[r2SCAN meta-GGA] Ca5Zn3 (I4/mcm), (110) surface, ending in half a plane of Ca2Zn2 over 2 Ca: change in distance of the outermost Zn atoms from the slab midplane on relaxation = -0.42 angstrom, change in distance of the outermost Ca atoms from the slab midplane on relaxation = 0.09 angstrom
[r²SCAN with HSE06 band edges] O3Sr (Aea2, orthorhombic), Cl on the O site (Cl_O), 8b position, fractional coordinates 0.12, 0.14, 0.62, equilibrated with the material's decomposition products (remark: further charges may be stable): formation energy (charge 0, Fermi level at VBM) = 0.37 eV, formation energy (charge -1, Fermi level at VBM) = 2.36 eV